According to SevenNet-l3i5 (machine-learned potential), AuInSeTe (P3m1) has a lowest Γ-point phonon frequency excluding acoustic modes (imaginary reported as negative) of 18.63 cm^-1.
In experiments on CoAl (B2, Pm-3m), the formation enthalpy is -108.4 kJ/mol, or -0.5616 eV/atom. At the PBE level, monoclinic CoAl (C2/m, #12) (spins ferromagnetic) shows a formation energy per atom of -0.35 eV per atom.
According to r2SCAN, trigonal CdHgSeTe (P3m1, #156) has a mean atomic volume of 32.4 Å³/atom.
At the GLLB-SC level, monoclinic LiBO2 (P2_1/c, #14) shows a CBM effective mass of 0.66 m0.
At the PBE level, alpha-WO3 (P4/ncc, #130) (-3% biaxial strain in the (100) plane) shows an elastic strain energy of 16.15 meV atom⁻¹ and a ⟨σ∥⟩ (tension positive) of -6.340 GPa.
At the PET-OMat-S (machine-learned potential) level, GaAlO3 (R3c) (-2% biaxial strain in the (0001) plane) shows an elastic strain energy of 11.58 meV atom⁻¹ and a ⟨σ∥⟩ (tension positive) of -10.19 GPa.
According to PET-OMAD-S+D3(BJ) (machine-learned potential), monoclinic Zn2Cd2SeTe3 (C2, #5) has a VRH shear modulus G of 17.86 GPa, a modulus of elasticity (Hill average) of 48.07 GPa, a ν (Hill average) of 0.346, a polycrystalline longitudinal sound velocity of 3.558 km/s, a polycrystalline transverse sound velocity of 1.727 km/s and an elastic Debye temperature θD of 189.5 K.
At the MACE-MPA-0 (machine-learned potential) level, tetragonal GeSc2Te4 (I-4m2, #119) shows a lowest Γ-point phonon frequency excluding acoustic modes (imaginary reported as negative) of -42.94 cm^-1.
According to GLLB-SC, BaPbTi2O6 (Fm-3m) (at 4 GPa) has a computed lowest direct bandgap of 3.599 eV.
According to LDA, trigonal Bi2ScLuO6 (P3m1, #156) has a computed lowest direct bandgap of 1.624 eV.
According to PBE, hexagonal Tb3NiAlS7 (P6_3, #173) has a mean atomic volume of 20.4 Å³/atom.
According to PBE, Be2InN2Cl (P-6m2) has a lowest Γ-point phonon frequency excluding acoustic modes (imaginary reported as negative) of -76.09 cm^-1.
At the PET-OMat-S (machine-learned potential) level, rhombohedral Sc3InAlN5 (R3m, #160) (+1% uniaxial strain along [1-100]) shows a mean atomic volume of 11.3 Å³/atom.
As measured, CdTe (F-43m) has a Debye temperature of 162 K. As measured, CdTe (zincblende, F-43m) has a Poisson's ratio of 0.41, a longitudinal speed of sound of 3.35 km/s and a transverse speed of sound of 1.7 km/s (300 K). According to PBE, hexagonal CdTe has an elastic tensor component C33 of 62.36 GPa, an elastic tensor component C44 of 10.89 GPa, a ν (Hill average) of 0.336, a polycrystalline longitudinal sound velocity of 3.083 km/s, a polycrystalline transverse sound velocity of 1.534 km/s and an elastic Debye temperature θD of 154.8 K.
According to PBEsol, orthorhombic Ba2TiRuO6 (Pmm2, #25) has a longest center-to-vertex distance in the Ti coordination polyhedron of 2.008 Å.
At the PET-OMAD-S (machine-learned potential) level, monoclinic ordered Al1.5Ga0.5O3 (Cm, #8) (+1.5% biaxial strain in the (010) plane) (remark: without LO-TO splitting) shows a highest Γ-point phonon frequency of 762 cm^-1.
At the PBEsol level, ZrCrN2 (P-3m1) (remark: not the ground state) shows a K0 of 239 GPa.
At the GFN1-xTB (tight binding) level, tetragonal ordered Ga0.875Al0.125P (P-4m2, #115) shows a mean atomic volume of 22.4 Å³/atom.
According to MACE-MPA-0 (machine-learned potential), orthorhombic Ge2HfTiO6 (Amm2, #38) has a lowest Γ-point phonon frequency excluding acoustic modes (imaginary reported as negative) of -215.1 cm^-1.
At the PBE level, SrZnSn2O6 (P4/mmm) shows a lowest Γ-point phonon frequency excluding acoustic modes (imaginary reported as negative) of -208.4 cm^-1.
At the TPSS level, orthorhombic ordered Mg0.625Cd0.375S (P222, #16) (remark: doubtful: it includes the strain energy of another functional's geometry) shows a formation energy per atom of -1.16 eV per atom.
According to PBEsol, Zr4CN3 (Pm-3m) (-1.5% biaxial strain in the (001) plane) has a computed band gap of 0.00 eV.
According to GFN1-xTB (tight binding), a free-standing 2D crystal of W3S4Se2 has a hole conductivity effective mass (directional harmonic mean) of 0.734 m0.
According to GW (G₀W₀@PBE), trigonal YAl5N6 (P-3m1, #164) has a computed lowest direct bandgap of 2.123 eV.